| Compound | Space group | Functional | Volume [Å³/atom] |
|---|---|---|---|
| CaGeLa2O6 | R-3 | HSE06 | 13 |